Within rev-vdW-DF2//r2SCAN+rVV10, the reaction HfCl4 → HfCl3* + Cl* (dissociative adsorption) on uncovered monoclinic HfO$_{2}$($\bar{1}$11) (1.31 nm² supercell) (remark: r2SCAN+rVV10 missed its lab check on barriers; a lower path may exist) is found to have a forward reaction barrier from the adsorbed state of 0.74 eV, a relative energy of the transition state (zero = separated reactants) of -2.15 eV and a reverse reaction barrier of 0.41 eV. The etch step (*O)3Si(OH) + H2O(g) → (*O)2Si(OH)2 + *OH (H2O breaking the Si-O back bond) on a-SiO$_{2}$ slab with a trimethylsilyloxy surface density of 2.1/nm² and a surface OH density of 2.1/nm² (Si center with Si-O distances of 1.60, 1.61, 1.62 and 1.65 Å before reaction, 1.65 Å bond cleaved, 1.45 nm² simulation cell) was studied in HSE06-D3(BJ)//r2SCAN+rVV10 with a CCSD(T) cluster correction (remark: r2SCAN+rVV10 missed its lab check on barriers; a higher saddle may lie on the way; one patch of a glass that a learned potential made; one site of one small amorphous model), where its ΔE‡ relative to the adsorbed reactants equals 1.65 eV, its transition state energy E$_{TS}$ referenced to the free reactants equals 1.19 eV and its activation energy of the reverse reaction equals 1.19 eV.